At the r2SCAN level, AlMn5W2B2 (P4/mbm) shows a n(B 2p) per atom summed over filled states of 2.7 and an occupied B 2p band centre relative to EF of -4.46 eV. At the r2SCAN level, In2Ag2GeO6 (C2/m) shows a shortest Ge–O bond length of 1.87 Å, a shortest Ag–O bond length of 2.10 Å and a shortest In–O bond length of 2.15 Å. At the r2SCAN level, Pd6Sr2As (C2/m) shows a Vzz(Sr) of 1.25 ×10²¹ V/m², a strontium electric field gradient (EFG) asymmetry parameter of 0.23, a Sr NQCC (absolute value) of 9.23 MHz, a highest pure quadrupole resonance frequency of strontium of 1.53 MHz, a Vzz(As) of -5.24 ×10²¹ V/m² and an arsenic electric field gradient (EFG) asymmetry parameter of 0.65. At the r2SCAN level, Al4NiFe2 (I4/mmm) shows a shortest Fe–Al bond length of 2.49 Å and a shortest Ni–Al bond length of 2.49 Å.